Computed values

[r2SCAN+SOC] Pd2PtRu3Si3 in Pm: DOS near EF (about ±0.4 eV) = 0.644 states/eV per atom
[r2SCAN+SOC] Au2BaGeTe4(010) surface in I222, 11.9 Å slab (remark: doubtful: it includes the strain energy of another functional's geometry): surface energy σ = 0.16 J/m²
[DFT (PBEsol)] Ag6Pt5 in C2/m: DOS near EF (about ±0.4 eV) = 0.528 states/eV per atom, Hill shear modulus = 55.12 GPa, Hill-averaged Young's modulus = 150.1 GPa, isotropic Poisson ratio (VRH) = 0.362, vL (polycrystal) = 4.051 km s⁻¹, vt (polycrystal) = 1.885 km s⁻¹
[DFT-LDA] Ba2CoN2, slab model of the (001) surface, ≈13-Å-thick layer with the outermost N substituted by C, indices in the ordered crystal's lattice basis: ionization potential = 2.59 eV
[PET-OMAD-S (machine-learned potential)] Cd4SSeTe2 in Pm: average volume per atom = 30.2 Å3/atom
[MACE-MPA-0 (machine-learned potential)] NiRuSi2Ta2 in R3m: C44 = 66.37 GPa, isotropic Poisson ratio (VRH) = 0.367, vL (polycrystal) = 5.607 km s⁻¹, vt (polycrystal) = 2.571 km s⁻¹, Debye temperature from elastic wave velocities = 340.5 K
[MACE-MPA-0+D3(BJ) (machine-learned potential)] AlInTe3 in Cmc2_1: Hill shear modulus = 8.55 GPa, Hill-averaged Young's modulus = 22.93 GPa, maximum phonon frequency at Γ (simulation cell) = 322.3 1/cm, isotropic Poisson ratio (VRH) = 0.341
[DFT (PBEsol)] Mg2NaP2Rb in P4mm (remark: doubtful): orientationally averaged electronic relative permittivity εr,∞ = 6.679, n_avg (long-wavelength limit, mean over directions) = 2.584
[HSE06 hybrid DFT] K2PtTe2 in C2/m, neutral K vacancy, 35-atom cell: calculated widest gap in the density of states around EF = 1.528 eV, calculated energy separation between the highest filled and lowest empty states = 0.000 eV
[HSE06 hybrid DFT] indium gallium zinc oxide in R3m, Ta_Zn center, 1 out of 4: calculated widest gap in the density of states around EF = 2.321 eV, calculated energy separation between the highest filled and lowest empty states = 0.000 eV [expt.: undoped InGaZnO4 (R-3m): band gap 3.5 eV (single crystal)]
[r2SCAN+SOC] Ru5TaTi4(110) surface in P4/mmm, 4.3 Å slab: surface energy σ = 2.51 J/m²
[r2SCAN meta-GGA] BaRuP in P4/nmm, (101) surface, 3.7 Å film: average nearest-neighbor distance = 2.554 Å, z_max − z_min of the slab's atomic positions = 2.883 Å, shortest interatomic distance = 2.260 Å
[DFT (PBEsol)] Ca2CoTeO6 in P21/c, neutral Ca-on-Co antisite, 40-atom cell, from the pure elements: formation enthalpy = -4.83 eV
[PBEsol+DMFT] FeIrMn2 in Fm-3m: largest persistent d-electron local moment in the paramagnet = 3.340 μB, highest instantaneous on-site magnetic moment of the d electrons = 3.560 μB
[HSE06 hybrid DFT] chalcopyrite silver indium disulfide, Ta_In center, 1 out of 8 (remark: doubtful: it includes the strain energy of another functional's geometry): substitution energy E_sub = 1.05 eV
[HSEsol] IrO3Sr2(100) surface in Immm, 5.5 Å slab (remark: doubtful: it includes the strain energy of another functional's geometry): surface energy σ = 1.46 J/m²